Computed values

K<sub>2</sub>H<sub>2</sub>Te (C2/c) was studied in AM05 (remark: doubtful), where its hole mass (harmonic mean over directions) equals 3.772 m_e.
Within vdW-DF-cx, WTi<sub>2</sub>Mo<sub>2</sub>C<sub>5</sub> (R3m) is found to have a calculated band gap of 0.00 eV.
Within rev-vdW-DF2, germanium(II) oxide (GeO) (Pmma) is found to have a volume of 17.6 Å³/atom.
Mg3NbIr4 (I4/mmm) was studied in PET-OMat-S (machine-learned potential), where its bulk modulus equals 166 GPa.
Within LDA, Y<sub>3</sub>InAlN<sub>5</sub> (R3m) (on the lattice of Sc3InAlN5) is found to have an electron effective mass of 0.37 m_e.
Within PBEsol, Sc3C2Ge (P63/mmc) (-2.25% biaxial strain in the (11-20) plane) is found to have a strain normal to the (11-20) plane of 2.231 %.
Within r2SCAN, Mg<sub>2</sub>CdZnS<sub>4</sub> (Cm) is found to have a hole mass (harmonic mean over directions) of 0.536 m_e.
Ga<sub>4</sub>AlP<sub>5</sub> (R3m) (+2.4% biaxial strain in the (0001) plane) was studied in PBEsol, where its calculated smallest direct gap equals 1.171 eV.
Within B3PW91, Ca<sub>2</sub>Si<sub>3</sub>O<sub>8</sub> (C2/m) (-0.5% biaxial strain in the (001) plane) is found to have a calculated smallest direct gap of 6.995 eV and a median energy of the optical transitions of 14.99 eV.
SrNi<sub>2</sub>Sb<sub>2</sub> (I4/mmm) was studied in BEEF-vdW, where its formation energy equals -0.51 eV/atom.
Measurements on ZnIn2S4 (phase not stated) find an optical gap of 2.47 eV (powder, direct Tauc plot, sample DI-120 prepared at 120 C, diffuse reflectance). Within HSE06+D3, hexagonal indium zinc sulfide (P-3m1) is found to have a calculated band gap of 1.15 eV.
Within MS-B86bl, CrMn<sub>2</sub>Pd (Fm-3m) (on the lattice of CrMn2Ni) (remark: doubtful) is found to have a magnetic moment of 1.31 μB/atom.